First-principles data

compound; space group; case; method; distance between S and its nearest neighbor Al in the -1 charge state [Å]; S off-site displacement, q = -1 [Å]
Al3InAs4; P-43m; S(As) center, ordered alloy; HSE06; 2.28; 0.61